According to r2SCAN + SOC, free carriers (electrons) in AgIn2AsS2 (I-4m2) (remark: The undoped crystal's own electrons and holes change the coefficient by 10 μV/K or more up to 10¹⁸ per cm³ at 600 K and up to 10¹⁹ at 900 K, and the second set's often at heavier doping and lower temperature too. Those values hang on the gap, and on giving electrons and holes the same relaxation time. r2SCAN usually makes a gap too narrow. HSE06 gives these bands a gap of 0.77 eV) has a maximum power factor divided by relaxation time at 300 K of 0.92 ×10¹⁰ W/(m K² s), a maximum power factor divided by relaxation time at 600 K of 2.7 ×10¹⁰ W/(m K² s) and a maximum power factor divided by relaxation time at 900 K of 5.3 ×10¹⁰ W/(m K² s).

At the DFT (r2SCAN) level, ErCd (Pm-3m) shows a pressure coefficient of the highest-frequency mode of 3.3 cm-1/GPa, a Grueneisen coefficient of the highest-lying vibrational mode of 1.90, a minimum mode Grüneisen parameter γ_min (ω ≥ 50 cm-1) of 1.9 and a bulk modulus of elasticity of 66 GPa.